Calculated properties

r2SCAN+rVV10 gives the band of the bend of NH bonded to two Si (2 modes per cell) at the reacting site before the step N-H* + SiCl4 → N-SiCl3* + HCl on β-Si<sub>3</sub>N<sub>4</sub>(0001) with 6.0 NH<sub>2</sub>/nm² and 6.0 NH/nm² (simulation cell of 1.5 nm²) (remark: such values missed their lab check in r2SCAN+rVV10) an intensity-weighted centroid of the harmonic frequencies of 1210 1/cm and a harmonic frequency with H replaced by D of 1015 1/cm.